First-principles data

Al(iPr-amd)(C<sub>2</sub>H<sub>5</sub>)* -> Al(C<sub>2</sub>H<sub>5</sub>)* + iPr-amd* on the Al-terminated (100) surface of NiAl, iPr-amd: N,N'-diisopropylacetamidinate by r2SCAN+rVV10//rev-vdW-DF2 (remark: this method puts whole depositions too far uphill) => reaction energy E<sub>rxn</sub>, non-interacting separate adsorbates -0.42 eV